Simulation summary

formula	symmetry	case	theory	result
Ca2SiAl	Cmcm	-	HSE06	density of electronic states g(E) within roughly 0.2 eV on either side of the Fermi level 0.422 states/eV per atom
BaTiAs2	P63/mmc	same cell size and shape as BaHfAs2	PBEsol	density of electronic states g(E) within roughly 0.2 eV on either side of the Fermi level 0.313 states/eV per atom
bismuth oxytelluride	I4/mmm	(001) biaxial strain, ε∥ = +1.6%, ε⊥ = 0	TPSS	density of electronic states g(E) within roughly 0.2 eV on either side of the Fermi level 0.062 states/eV per atom; E_strain 6.497 meV/atom; mean biaxial stress (tension positive) 3.183 GPa
Ti2PtS4Se2	P3m1	-	rVV10	density of electronic states g(E) within roughly 0.2 eV on either side of the Fermi level 0.251 states/eV per atom; Voigt–Reuss–Hill shear modulus 24.86 GPa; VRH-averaged elastic modulus E 62.31 GPa; elastic tensor component C11 129.9 GPa; elastic tensor component C12 35.78 GPa; elastic tensor component C13 19.04 GPa
TiCuZnGa	Pmmm	same cell size and shape as TiAuZnGa	r²SCAN+rVV10	density of electronic states g(E) within roughly 0.2 eV on either side of the Fermi level 0.714 states/eV per atom; average Fermi velocity 3.744 10⁵ m/s
CaZn5P4	P-3m1	-	LDA	density of electronic states g(E) within roughly 0.2 eV on either side of the Fermi level 0.120 states/eV per atom
Nb4Ti3Mo2	P-3m1	on the lattice of Nb4W3Mo2	MS-PBEl	density of electronic states g(E) within roughly 0.2 eV on either side of the Fermi level 1.393 states/eV per atom
HfPdZn4	P6/mmm	-	PBEsol	density of electronic states g(E) within roughly 0.2 eV on either side of the Fermi level 0.281 states/eV per atom; Voigt–Reuss–Hill shear modulus 59.63 GPa; VRH-averaged elastic modulus E 155.7 GPa; elastic tensor component C11 233.3 GPa; elastic tensor component C12 82.93 GPa; elastic tensor component C13 88.79 GPa